LaLiIn (P6<sub>3</sub>/mmc) by PET-MAD-S 1.6 (machine-learned potential) -> shear modulus (Hill average) 20.01 GPa, Young's modulus (Hill average) 51.44 GPa, Poisson's ratio (Hill average) 0.286, longitudinal speed of sound in a polycrystal 3.480 km/s, transverse speed of sound in a polycrystal 1.906 km/s, elastic Debye temperature 213.0 K